{"compound": "low-density a-InGaZnO₄ (ρ = 5.24 g/cm³)", "system": "Ga atom (bonded to 4 O at 1.82 to 1.96 Å), sample 3, generated by quenching, no defect introduced", "method": "LAK on r2SCAN geometries", "remark": "such values missed their lab check; a learned potential made the glass", "quadrupole coupling C_Q of ⁷¹Ga [MHz]": 23.0}
{"compound": "a-Ga₂O₃", "system": "Ga atom (bonded to 4 O at 1.83 to 1.87 Å) (the highest in coupling of 3 such), sample 1, generated by quenching, no defect introduced", "method": "r²SCAN", "remark": "such values missed their lab check; a learned potential made the glass", "quadrupole coupling C_Q of ⁷¹Ga [MHz]": -12.9, "field-gradient asymmetry η": 0.69}